Compound & Symmetry & Case & Functional & WF [eV] \\
\hline
Fe3CoPdNi & Amm2 & (010) surface, 3.6 Å film & DFT-r2SCAN & 4.54 \\